Simulation summary

1. WFe4Al (F-43m): r2SCAN meta-GGA elastic tensor component C<sub>11</sub> 282 GPa, elastic tensor component C<sub>12</sub> 120 GPa, elastic tensor component C<sub>44</sub> 121 GPa
2. CsCe2S4 (Pnma): r2SCAN+rVV10 number of electrons in occupied 5p states per Cs atom 6.0, Cs 5p-band center vs. E<sub>F</sub> (occupied states) -8.06 eV, number of electrons in occupied 5d states per Ce atom 1.9, number of electrons in occupied 4f states per Ce atom 1.1, Ce 4f-band center vs. E<sub>F</sub> (occupied states) -0.88 eV, number of electrons in occupied 3p states per S atom 4.7
3. Ba2Ag7In12 (P-6): r2SCAN meta-GGA V/N 24.5 A^3/atom
4. ScIn3S6 (P21/m): r2SCAN meta-GGA effective mass of electrons 1.20 m0